{"formula": "NHNH* dissociation to NHN* + H* at the (100) surface of rhodium", "xc": "harmonic transition-state theory on rev-vdW-DF2", "remark": "this method missed its lab check on barriers", "200 °C forward rate constant, log10(k/s⁻¹)": 3.0, "300 °C forward rate constant, log10(k/s⁻¹)": 4.9, "400 °C forward rate constant, log10(k/s⁻¹)": 6.2, "log10 of the reverse rate coefficient in s⁻¹ per surface site at 300 °C, for unit coverages of the reacting species": 4.0, "log10 of the reaction probability per incident gas molecule at 300 °C": 0.0}
{"formula": "Ir(CH2CHCH2)(CO)3* + O* → Ir(CO)3* + CH2CH(CH2)O* on Ir(100)", "xc": "harmonic transition-state theory on r2SCAN+rVV10//rev-vdW-DF2", "remark": "the same calculation in rev-vdW-DF2 missed its lab check on barriers; no saddle was found on the path", "log10 k_fwd (s⁻¹ per site, unit coverages) at 200 °C": -10.9, "log10 k_fwd (s⁻¹ per site, unit coverages) at 300 °C": -6.4, "log10 k_fwd (s⁻¹ per site, unit coverages) at 400 °C": -3.2, "log10 of the reverse rate coefficient in s⁻¹ per surface site at 300 °C, for unit coverages of the reacting species": -8.3}